DFT results

crystal	symmetry	case	functional	remark	CBM effective mass [m0]	experiment
orthorhombic FeS<sub>2</sub>	-	+3% equibiaxial strain in (001), other strain components zero	GGA-PBE	-	1.51	-
AlGaO<sub>3</sub>	Cm, no. 8	biaxially strained by -0.8% in the (001) plane	GGA-PBE	-	0.31	-
AlBN<sub>2</sub>	P-4m2, no. 115	+2% equibiaxial strain in (110), other strain components zero	GGA-PBEsol	-	0.42	-
O<sub>4</sub>SiTi	P2, no. 3	biaxially strained by +3% in the (100) plane	PBEsol+U	doubtful	7.37	-
MgCdS2	R3m	+2% biaxial strain in the (0001) plane, other dimensions held	RPBE	-	0.19	-
Pb2ZrTiO6	Pmm2	+2.25% shear strain between [100] and [001]	LDA	doubtful	0.87	-
H<sub>4</sub>NaRb<sub>3</sub>	Fmm2, no. 42	-	GGA-PBE	-	0.54	-
HfSnO4	P-4m2	-	LDA	-	0.27	-
MoS<sub>5</sub>SeW<sub>2</sub>	Cm, no. 8	uniaxial [010] strain of +1%	GFN1-xTB (tight binding)	doubtful	1.03	-
Cl<sub>6</sub>LiRbSr<sub>2</sub>	P4/mmm, no. 123	pressure: 3 GPa	PW91	-	0.56	-
CuBiCl4	C2/m	-	r2SCAN+D3(BJ)-ATM	doubtful	0.72	-
GeMg<sub>2</sub>N<sub>4</sub>Si	Pc, no. 7	uniaxial [100] strain of +1%	LDA	-	0.32	-
BrClK<sub>2</sub>	P4/mmm, no. 123	pressure: 4.5 GPa	PBE+D3	-	0.39	-
As<sub>5</sub>Cs<sub>3</sub>O<sub>9</sub>	P31m, no. 157	-	LDA	-	0.59	-
HfSSe	C2/m, no. 12	[010]–[100] shear strain: +1.2%	PBE+D3(BJ)	doubtful	0.42	-
Mo<sub>3</sub>S<sub>7</sub>SeW	P3m1, no. 156	-	vdW-DF-C09	doubtful	0.65	-
CdHgS<sub>5</sub>Zn<sub>3</sub>	R3m, no. 160	biaxially strained by -2.25% in the (11-20) plane	GGA-PBEsol	-	0.12	-
fluorite TiO2	Fm-3m	-	revPBE	-	0.74	TiO2 (anatase, I41/amd): electron mass 1 m_e (smallest effective mass, slightly oxygen-deficient)
GeSi2O6	C222	+2% biaxial strain in the (100) plane, other dimensions held	LDA	-	0.61	-
ZrTi3O8	C222	+0.5% uniaxial strain along [010]	PBEsol+U	-	0.74	-
BiF<sub>6</sub>Na	Fm-3m, no. 225	constrained to the NaSbF<sub>6</sub> lattice	LDA	-	0.86	-
CsI<sub>6</sub>KPb<sub>2</sub>	P4/mmm, no. 123	-	GGA-PBE	-	0.15	-
HfO<sub>6</sub>Pb<sub>2</sub>Ti	P4/mmm, no. 123	-	GGA-PBEsol	-	0.73	-
GeHfN<sub>8</sub>Si<sub>3</sub>Sn	Pm, no. 6	-	LAK	-	0.39	-
GaInO<sub>3</sub>	R-3, no. 148	uniaxial [1-100] strain of -1.6%	GGA-PBE	-	0.18	-
YSc2In2N5	Immm	+1% biaxial strain in the (100) plane	GGA-PBE	doubtful	0.41	-
GeN<sub>8</sub>Si<sub>5</sub>	Pm, no. 6	biaxially strained by -0.75% in the (001) plane	GFN1-xTB (tight binding)	-	0.85	-
ReO3-type AlF<sub>3</sub>	-	biaxially strained by -3% in the (001) plane	GGA-PBEsol	-	0.55	-
Ge<sub>8</sub>S<sub>2</sub>Se<sub>5</sub>Te	Pm, no. 6	uniaxial [100] strain of +1%	rev-vdW-DF2	doubtful: the result may have an error that comes from the set-up or the analysis	0.27	-
MgO<sub>8</sub>Zn<sub>7</sub>	P3m1, no. 156	biaxially strained by -1% in the (0001) plane	GGA-PBEsol	-	0.17	-
AsGa3N4	P3m1	-	GGA-PBE	doubtful: the gap is so narrow that the bands may be inverted	0.72	-
rutile HfO<sub>2</sub>	P4<sub>2</sub>/mnm, no. 136	-	mBJ	-	0.88	-